Crystal  Space group  Theory  Result
AgTlLiBr3  P21/m  r2SCAN+rVV10  band center ε_4p − E_VBM of occupied Br states -1.91 eV
Ga2IrLa2  C2/m  r²SCAN  C46 12.8 GPa
Ce3Ni2Si8  Cmmm  r²SCAN  mean Bader atomic volume of cerium 19.9 Å3; mean Bader atomic volume of nickel 14.6 Å3; mean Bader atomic volume of silicon 17.2 Å3
La4GeSi3  Pmm2  r²SCAN  mean atomic volume 26.2 Å3/atom
La4GeSe2S  Imma  r2SCAN+rVV10  occupied Ge 4p band centre relative to EF -1.52 eV; per-atom electron population of the occupied Se(4p) states 4.5; occupied Se 4p band centre relative to EF -4.15 eV; per-atom electron population of the occupied S(3p) states 4.6; occupied S 3p band centre relative to EF -4.46 eV
Ir2Ti3Ge3  P-62m  r²SCAN  worst-axis ρ0λ 27.1 ×10⁻¹⁶ Ω m²; current spin polarisation P -5 %
PuHg3S2Cl6  C2/m  r2SCAN+rVV10  electron effective mass along a direction 3° from [100] 29 m_0
Pd6Ba2GeTe  C2/m  r²SCAN  per-atom electron population of the occupied Ba(5p) states 6.0; occupied Ba 5p band centre relative to EF -13.72 eV; per-atom electron population of the occupied Pd(4d) states 9.5; occupied Pd 4d band centre relative to EF -2.82 eV; per-atom electron population of the occupied Ge(4s) states 1.4; occupied Ge 4s band centre relative to EF -9.42 eV
CaU2O7  R-3m  r²SCAN  mean Bader atomic volume of calcium 11.3 Å3; mean Bader atomic volume of uranium 13.6 Å3; mean Bader atomic volume of oxygen 12.7 Å3
Nd2SiO4Se  Pbcm  r²SCAN  hole effective mass along the b axis 0.35 m_0; effective hole mass parallel to a 22 m_0
Nb2Na5F13  C2/m  r²SCAN  E_hull 1 meV/atom; cohesive energy of the solid 4.68 eV per atom; density 3.51 g cm⁻³
Hf3Fe5P4  Pm  r²SCAN  Fe–P nearest-neighbor distance 2.20 Å; Hf–P nearest-neighbor distance 2.60 Å
InPd9Hf2  P4/mmm  r²SCAN  ε′(633 nm) 14; imaginary permittivity ε″ at 633 nm 37
Cr2GaNa3S6  C2/m  r²SCAN  formation energy from the elements -1.19 eV per atom
Au2Ce3Sb3  P63/mmc  r2SCAN+rVV10  per-atom electron population of the occupied Sb(5s) states 1.5; occupied Sb 5s band centre relative to EF -9.66 eV; per-atom electron population of the occupied Sb(5p) states 3.7; occupied Sb 5p band centre relative to EF -2.64 eV
C5H5CuN3O5  Pnma  r2SCAN+rVV10  largest on-site spin moment (sphere-integrated) 0.66 μB; E(best non-AM order) − E(best AM order) -7.6 meV per magnetic atom